First-principles data

| Crystal | Symmetry | Case | Method | Remark | Result |
|---|---|---|---|---|---|
| zinc-blende InP | F-43m | B on In's site next to interstitial H, charge -1, C3v symmetry, local vibrational mode: the 3rd highest of 7 found about its light atoms, 2-fold degenerate | r2SCAN | the defect has a further local mode, which wasn't calculated | isotopic shift Δν in the harmonic approximation (¹⁰B relative to ¹¹B at the B atom of the defect) 21.0 cm⁻¹ |
| gallium nitride (GaN) | - | defect pair of Li incorporated on the Ga sublattice and Mg incorporated on the Ga sublattice, charge -1, C1 but nearly Cs symmetry, local vibrational mode: the 4th highest of 5, in a phonon gap | r2SCAN | its lab check passed, but had no case like this; a nearby empty level may soften the modes too much | isotope shift Δω of the harmonic mode frequency for the ⁶Li defect relative to the ⁷Li defect 10.5 cm⁻¹ |
| hafnium oxide (HfO₂) | Pca2₁ | defect pair of N incorporated on the O sublattice and Si incorporated on the Hf sublattice, charge +3, at a 3-fold site of O, C1 symmetry, local vibrational mode: the 2nd highest of 2 | r2SCAN | its lab check passed, but had no case like this | ²⁸Si→³⁰Si isotope shift of the harmonic frequency for the defect's Si atom -8.8 cm⁻¹; harmonic wavenumber shift Δν for ¹⁸O-for-¹⁶O substitution at one oxygen atom 1.69 Å from the defect's silicon -16.9 cm⁻¹ |
| α-Al₂O₃ | - | defect pair of C incorporated on the O sublattice and Ge incorporated on the Al sublattice, charge +1, C1 symmetry, local vibrational mode: the only one | r2SCAN | its lab check passed, but had no case like this; may lie within the host's longitudinal optical band | harmonic vibrational frequency shift on substituting ¹³C for the defect's ¹²C -29.3 cm⁻¹ |
| zinc selenide (ZnSe) | - | defect pair of a Zn vacancy defect and the H interstitial, charge -1, C3v symmetry, local vibrational mode: the highest of 2, mainly a stretch of Se-H | r2SCAN | - | change in harmonic wavenumber upon deuteration at the defect's H site -653.0 cm⁻¹; harmonic frequency ratio r = ω(H)/ω(D) for deuterium substitution of the defect's hydrogen 1.405 |
| A-type La₂O₃ | - | defect pair of Si incorporated on the La sublattice and the H interstitial, charge +2, C1 but nearly Cs symmetry, local vibrational mode: the 6th highest of 7 | r2SCAN | its lab check passed, but had no case like this; may depend on the cell's size and k-points | ²⁸Si→³⁰Si isotope shift of the harmonic frequency for the defect's Si atom -7.0 cm⁻¹ |
| 4H-SiC | P6₃mc | S incorporated on the Si sublattice, 4H polytype, charge +2, C3v symmetry, local vibrational mode: the highest of 3, mostly of atoms other than the defect's S, in a phonon gap | r2SCAN | its lab check passed, but had no case like this | ¹²C→¹³C isotope shift of the harmonic frequency for one C atom 1.80 Å from the defect's S -4.2 cm⁻¹ |
| gallium antimonide (GaSb) | - | defect pair of Si incorporated on the Sb sublattice and a Sb vacancy defect, charge +2, Cs symmetry, local vibrational mode: the highest of 3, mainly a stretch of Ga-Si | r2SCAN | - | ²⁸Si→³⁰Si isotope shift of the harmonic frequency for the defect's Si atom -10.2 cm⁻¹ |
| gallium arsenide (GaAs) | - | defect pair of antisite As on the Ga sublattice and N incorporated on the As sublattice, charge 0, C3v symmetry, local vibrational mode: the 2nd highest of 2 | r2SCAN | may lie within the host's longitudinal optical band | harmonic wavenumber shift Δν for ¹⁵N-for-¹⁴N substitution at the defect's nitrogen atom -2.1 cm⁻¹ |
| ZnTe | F-43m | Cl on Te's site next to interstitial H, charge 0, C2v symmetry, local vibrational mode: the 3rd highest of 4, a bend or wag of H across its bonds to Zn and Zn | r2SCAN | - | change in harmonic wavenumber upon deuteration at the defect's H site -162.6 cm⁻¹; harmonic frequency ratio r = ω(H)/ω(D) for deuterium substitution of the defect's hydrogen 1.406 |
| Ge | - | defect pair of substitutional C and substitutional N, at the measured lattice, charge -1, C3v symmetry, local vibrational mode: the 3rd highest of 3, shared by the defect's N and C | r2SCAN | a nearby empty level may soften the modes too much; the cell may be too small | harmonic vibrational frequency shift on substituting ¹³C for the defect's ¹²C -4.5 cm⁻¹; harmonic wavenumber shift Δν for ¹⁵N-for-¹⁴N substitution at the defect's nitrogen atom -1.0 cm⁻¹ |
| 2H-WSe₂ | - | defect pair of O incorporated on the Se sublattice and a Se vacancy defect, 2H polytype, at the measured lattice, charge -1, Cs but nearly C3v symmetry, local vibrational mode: the 2nd highest of 3 | r2SCAN | - | harmonic ¹⁶O → ¹⁸O isotope shift for the defect O atom -26.8 cm⁻¹ |
| β-Ga₂O₃ | - | defect pair of Ca incorporated on the Ga sublattice and Si incorporated on the Ga sublattice, charge 0, at a 6-fold site of Ga and a 4-fold site of Ga, C1 symmetry, local vibrational mode: the highest of 4, mainly a stretch of O-Si | r2SCAN | its lab check passed, but had no case like this | ²⁸Si→³⁰Si isotope shift of the harmonic frequency for the defect's Si atom -10.8 cm⁻¹; harmonic wavenumber shift Δν for ¹⁸O-for-¹⁶O substitution at one oxygen atom 1.61 Å from the defect's silicon -33.8 cm⁻¹ |
| 2H-WS2 | P63/mmc | Cl on S's site next to interstitial H, 2H polytype, at the measured lattice, charge -1, Cs symmetry, local vibrational mode: the 3rd highest of 5 | r2SCAN | - | change in harmonic wavenumber upon deuteration at the defect's H site -246.0 cm⁻¹; harmonic frequency ratio r = ω(H)/ω(D) for deuterium substitution of the defect's hydrogen 1.397 |
| bixbyite In2O3 | Ia-3 | N on O's site next to Sn on In's site, charge 0, C1 symmetry, local vibrational mode: the only one | r2SCAN | its lab check passed, but had no case like this | harmonic wavenumber shift Δν for ¹⁵N-for-¹⁴N substitution at the defect's nitrogen atom -19.5 cm⁻¹ |
| alpha-quartz GeO2 | P3121 | N on O's site next to N on O's site, charge +1, C1 symmetry, local vibrational mode: the 3rd highest of 5, in a phonon gap | r2SCAN | its lab check passed, but had no case like this | Δω_harm (¹⁴N → ¹⁵N at both defect N sites) -13.1 cm⁻¹; change in harmonic vibrational frequency on ¹⁸O labelling of a neighbouring ¹⁶O atom -24.4 cm⁻¹ |